Computed values

At the r²SCAN on HSE06 geometries level, Al on Si's site next to C on Si's site in 3C-SiC [F-43m] (3C polytype, charge 0, spin 1/2, about Cs symmetry, nucleus: Si with 4 C at 1.88 to 1.93 Å, 3.31 Å from the atom with the most spin, mean of 2 alike) (remark: the isotropic part lacks core polarization) shows a Si-29 contact hyperfine constant of 5.74 MHz and a ²⁹Si dipolar hyperfine coupling T (A∥ = a_iso + 2T) of -0.25 MHz.